Simulation summary

- monoclinic caesium copper trichloride [#15]: r2SCAN+U+rVV10 theoretical minimum direct band gap 1.34 eV; vs expt.: CsCuCl3 (hexagonal, P6122): optical gap 2.2 eV (film, 298 K, direct, UV-Vis Tauc plot)
- tetragonal IrMg2 [#139]: r²SCAN mean Bader atomic volume of magnesium 6.1 Å³, mean Bader atomic volume of iridium 37.4 Å³
- trigonal Li2SeBr6 [#162]: r2SCAN+rVV10 shifted to the HSE06 gap absorption threshold for vertical transitions at α = 1 μm⁻¹ 3.00 eV, theoretical absorption threshold measured from the band-gap energy 0.02 eV, absorption threshold for vertical transitions at α = 10 μm⁻¹ 3.02 eV, coefficient of direct absorption for 589 nm light 0.00 per μm, η_max of an ideal 0.5 μm thick solar cell (direct transitions only) 4.6 %
- CaAu4Al [Cmcm]: r²SCAN Al quadrupolar coupling constant C_Q (absolute value) 6.54 MHz, highest NQR transition frequency for Al 1.75 MHz
- orthorhombic SnAlSr2Se5 [#36]: r2SCAN+rVV10 Al 3p electron count per atom (filled states) 1.7, Sn 5s electron count per atom (filled states) 1.6, occupied Sn 5s band center relative to the Fermi level -6.36 eV, Sn 5p electron count per atom (filled states) 1.9, Se 4p electron count per atom (filled states) 4.9, occupied Se 4p band center relative to the Fermi level -2.78 eV
- Rh2ZrGa [I4/mmm]: r²SCAN V_zz at the Rh nucleus 2.04 ×10²¹ V/m², electric field gradient asymmetry η at the rhodium nucleus 0.00, V_zz at the Zr nucleus -0.63 ×10²¹ V/m², electric field gradient asymmetry η at the zirconium nucleus 0.00, Zr quadrupolar coupling constant C_Q (absolute value) 2.70 MHz, highest NQR transition frequency for Zr 0.809 MHz
- Y3Rh2Ge3 [Cmcm]: r²SCAN cell volume per atom 20.0 Å³/atom
- Ba2ZrS4 [Pnma]: r2SCAN+rVV10 hole mass along the b-axis 0.67 mₑ, m*_h,∥c 3.1 mₑ, hole mass along the a-axis 4.0 mₑ
- orthorhombic PdCaSrO3 [#44]: r2SCAN shifted to the HSE06 gap refractive index along the a axis at 589 nm 2.10, refractive index n along [010] at λ = 589 nm 2.41, refractive index at 589 nm for light polarized along c 2.31
- orthorhombic caesium metaphosphate [#62]: r2SCAN shifted to the HSE06 gap static refractive index n(0) 1.54, ε_∞ 2.38, n at 589 nm 1.55, optical anisotropy Δn in the long-wavelength limit 0.026, optical anisotropy Δn (589 nm) 0.028, constringence 75
- tetragonal Ga8RuY2 [#123]: r²SCAN (remark: metallic, and in good metals electrons carry most of the heat) bulk modulus divided by modulus of rigidity 1.60, longitudinal sound velocity v_L 4.80 km/s, S-wave velocity V_S 2.80 km/s, mean sound speed 3.10 km/s, Debye characteristic temperature 350 K, minimum lattice thermal conductivity 0.83 W/(m K)
- Li2ScGaBr6 [R3]: HSE06 theoretical minimum direct band gap 3.34 eV, theoretical energy gap including spin-orbit interaction 3.21 eV
- TlBaUBr6 [P-31c]: r2SCAN+U conduction-band density-of-states effective mass 2.8 mₑ, effective density of states in the conduction band at 300 K 1.2e+20 cm^-3, ΔE to next CB (same spin) 0.00 eV, energy offset to the CBM of the other spin channel 0.31 eV, hole DOS effective mass 27 mₑ, N_v at 300 K 3.5e+21 cm^-3
- monoclinic InGeTe3 [#11]: r2SCAN+rVV10 volume-normalised absorption cross-section of a small spherical particle in water over 400–700 nm 11 μm²/μm³, volume-normalised absorption cross-section of a small spherical particle in water over 700–1350 nm 4.5 μm²/μm³
- orthorhombic IrRhNb14 [#65]: r²SCAN Nb 4d electron count per atom (filled states) 4.2, occupied Nb 4d band center relative to the Fermi level -1.88 eV, Rh 4d electron count per atom (filled states) 8.2, occupied Rh 4d band center relative to the Fermi level -3.28 eV, Ir 5d electron count per atom (filled states) 7.8, occupied Ir 5d band center relative to the Fermi level -3.63 eV
- rhombohedral Zn2SrLi2Ge2 [#166]: r²SCAN reflectance at 450 nm 41 %, reflectance at 550 nm 44 %, reflectance at 633 nm 41 %, reflectance at 650 nm 40 %
- tetragonal AlTaMn2 [#123]: r²SCAN Re(ε) at 633 nm 3.6, imaginary permittivity ε″ at 633 nm 18
- tetragonal Ag2GeP2 [#122]: r²SCAN cell volume per atom 19.2 Å³/atom
- monoclinic ZrHfO [#14]: r²SCAN volume-normalised absorption cross-section of a small spherical particle in water over 400–700 nm 13 μm²/μm³, volume-normalised absorption cross-section of a small spherical particle in water over 700–1350 nm 5.3 μm²/μm³
- orthorhombic Nb8SrO14 [#55]: r²SCAN single-crystal elastic constant C44 117 GPa, single-crystal elastic constant C55 128 GPa, single-crystal elastic constant C66 126 GPa
- monoclinic C13H13NOS [#4]: r2SCAN+rVV10 energy above the hull (EAH) 200 meV per atom, E_coh 4.93 eV atom⁻¹, mass density 1.35 g/cc
- B2 PtSc: r²SCAN (remark: metallic, and in good metals electrons carry most of the heat) bulk modulus divided by modulus of rigidity 3.51, longitudinal sound velocity v_L 4.31 km/s, S-wave velocity V_S 1.96 km/s, mean sound speed 2.21 km/s, Debye characteristic temperature 252 K, minimum lattice thermal conductivity 0.67 W/(m K); vs expt.: Debye temperature 227 K (CsCl type, calorimetric, extrapolated to 0 K)
- orthorhombic PdTlCsBr4 [#47]: r2SCAN+rVV10 shifted to the HSE06 gap theoretical absorption threshold measured from the band-gap energy 1.06 eV, absorption threshold for vertical transitions at α = 10 μm⁻¹ 3.61 eV, coefficient of direct absorption for 589 nm light 0.00 per μm, η_max of an ideal 0.5 μm thick solar cell (direct transitions only) 3.0 %
- Ca4BiNSe [Cmcm]: r2SCAN+rVV10 bulk modulus divided by modulus of rigidity 1.46, longitudinal sound velocity v_L 4.76 km/s, S-wave velocity V_S 2.85 km/s, mean sound speed 3.15 km/s, Debye characteristic temperature 321 K, minimum lattice thermal conductivity 0.68 W/(m K)